First-principles data

r2SCAN+rVV10 gives BaIrBi3 (space group Pmn21) a unscreened plasma energy of free electrons of 2.86 eV, a least unscreened plasma energy over polarisations of 2.58 eV, a lowest plasmon of 11.43 eV, a sunlight absorbed by an opaque piece of 47 %, a daylight through a 10 nm film of 25 % and a width of hyperbolic range of 0.00 eV.